monoclinic Mn4Cs3P12O36 [Cm, No. 8]
functional: HSE06
calculated smallest direct band-gap energy Eg,dir: 1.53 eV

Ag5CuF8 [I-4]
functional: r2SCAN+U
calculated smallest direct band-gap energy Eg,dir: 0.78 eV

monoclinic Mo2Fe2MgO8Cl2 [C2/m, No. 12]
functional: HSE06
calculated smallest direct band-gap energy Eg,dir: 2.78 eV

orthorhombic CaSbO2At [Cmcm, No. 63]
functional: HSE06
calculated smallest direct band-gap energy Eg,dir: 3.60 eV
calculated band gap in the presence of spin-orbit coupling: 2.62 eV
calculated min. direct gap (incl. SOC): 2.82 eV

monoclinic Be2HgKF8 [C2/m, No. 12]
functional: r2SCAN
calculated smallest direct band-gap energy Eg,dir: 0.27 eV
calculated band gap in the presence of spin-orbit coupling: 0.25 eV

rhombohedral TlLi2AsBr6 [R-3, No. 148]
functional: HSE06
calculated smallest direct band-gap energy Eg,dir: 3.08 eV
calculated band gap in the presence of spin-orbit coupling: 2.73 eV
calculated min. direct gap (incl. SOC): 2.73 eV

SrZn2(AsO4)2 [P21/c]
functional: r2SCAN
calculated smallest direct band-gap energy Eg,dir: 3.76 eV

cubic VCaK2F6 [Fm-3m, No. 225]
functional: HSE06
calculated smallest direct band-gap energy Eg,dir: 3.11 eV

CdIn4As4S [R3m]
functional: GW (G0W0 from HSE06)
calculated smallest direct band-gap energy Eg,dir: 0.59 eV
Z(VBM): 0.74
Z_CBM: 0.76
calculated band gap in the presence of spin-orbit coupling: 0.48 eV
calculated min. direct gap (incl. SOC): 0.48 eV

CsOsC3O3Cl3 [P21/c]
functional: HSE06
calculated smallest direct band-gap energy Eg,dir: 5.08 eV
calculated band gap in the presence of spin-orbit coupling: 4.89 eV
calculated min. direct gap (incl. SOC): 4.91 eV

cubic CsSnBr3 [Pm-3m]
functional: HSE06
calculated smallest direct band-gap energy Eg,dir: 0.68 eV
calculated band gap in the presence of spin-orbit coupling: 0.30 eV
calculated min. direct gap (incl. SOC): 0.30 eV

monoclinic C6H14N4 [C2/c, No. 15]
functional: HSE06
calculated smallest direct band-gap energy Eg,dir: 4.29 eV
calculated band gap in the presence of spin-orbit coupling: 4.22 eV

monoclinic C12H10Li2O6 [C2/c, No. 15]
functional: HSE06
calculated smallest direct band-gap energy Eg,dir: 3.14 eV
calculated band gap in the presence of spin-orbit coupling: 3.14 eV

cubic Mn4Cu3BaO12 [Im-3, No. 204]
functional: HSE06
calculated smallest direct band-gap energy Eg,dir: 0.63 eV

15R-SiC [R3m, No. 160]
functional: HSE06
calculated smallest direct band-gap energy Eg,dir: 4.27 eV
calculated band gap in the presence of spin-orbit coupling: 2.85 eV
measured: band gap 3.0 eV (15R, indirect); SiC (cubic, F-43m): smallest direct gap 6.0 eV (300 K)

RaPb3Br8 [Pm-3m]
functional: HSE06
calculated smallest direct band-gap energy Eg,dir: 3.66 eV
calculated band gap in the presence of spin-orbit coupling: 3.06 eV
calculated min. direct gap (incl. SOC): 3.06 eV

monoclinic NpSrRb2S4 [P2/m, No. 10]
functional: HSE06
calculated smallest direct band-gap energy Eg,dir: 2.65 eV

monoclinic NpInNa2S4 [P2/m, No. 10]
functional: HSE06
calculated smallest direct band-gap energy Eg,dir: 0.95 eV

monoclinic Zn2CdK2O4 [C2/m, No. 12]
functional: HSE06
calculated smallest direct band-gap energy Eg,dir: 2.58 eV
calculated band gap in the presence of spin-orbit coupling: 2.58 eV

monoclinic Ti8K3O17 [Cm, No. 8]
functional: r2SCAN+U
calculated smallest direct band-gap energy Eg,dir: 0.68 eV

CsNaPH [P3m1]
functional: HSE06
calculated smallest direct band-gap energy Eg,dir: 2.15 eV
calculated band gap in the presence of spin-orbit coupling: 1.99 eV

monoclinic AlLaSrS4 [P21/m, No. 11]
functional: r2SCAN
calculated smallest direct band-gap energy Eg,dir: 2.43 eV

monoclinic V4Nb3TaO20 [Pm, No. 6]
functional: HSE06
calculated smallest direct band-gap energy Eg,dir: 3.37 eV
calculated band gap in the presence of spin-orbit coupling: 3.32 eV
calculated min. direct gap (incl. SOC): 3.36 eV

AcOAt [P4/nmm]
functional: HSE06
calculated smallest direct band-gap energy Eg,dir: 4.06 eV
calculated band gap in the presence of spin-orbit coupling: 3.07 eV
calculated min. direct gap (incl. SOC): 3.07 eV

monoclinic Cs6IBr5 [C2/m, No. 12]
functional: HSE06
calculated smallest direct band-gap energy Eg,dir: 5.20 eV
calculated band gap in the presence of spin-orbit coupling: 4.93 eV
calculated min. direct gap (incl. SOC): 4.93 eV

triclinic C12H10Ho2O16 [P-1, No. 2]
functional: HSE06
remark: 4f levels left out
calculated smallest direct band-gap energy Eg,dir: 4.72 eV

hexagonal LiNaCO3 [P-62m, No. 189]
functional: HSE06
calculated smallest direct band-gap energy Eg,dir: 6.32 eV
calculated band gap in the presence of spin-orbit coupling: 6.32 eV

rhombohedral FeMgBi2O6 [R3, No. 146]
functional: HSE06
calculated smallest direct band-gap energy Eg,dir: 1.20 eV
calculated band gap in the presence of spin-orbit coupling: 1.04 eV

monoclinic PaCd2Na3S6 [C2/m, No. 12]
functional: HSE06
calculated smallest direct band-gap energy Eg,dir: 3.05 eV
calculated band gap in the presence of spin-orbit coupling: 2.86 eV
calculated min. direct gap (incl. SOC): 2.88 eV

monoclinic BiTeO4 [C2, No. 5]
functional: GW (G0W0 from r2SCAN)
calculated smallest direct band-gap energy Eg,dir: 4.27 eV
Z(VBM): 0.77
Z_CBM: 0.81
calculated band gap in the presence of spin-orbit coupling: 3.98 eV
calculated min. direct gap (incl. SOC): 4.14 eV

monoclinic Li5BrO6 [C2/m, No. 12]
functional: r2SCAN
calculated smallest direct band-gap energy Eg,dir: 2.34 eV

monoclinic OsBeCaO5 [C2/c, No. 15]
functional: HSE06
calculated smallest direct band-gap energy Eg,dir: 1.09 eV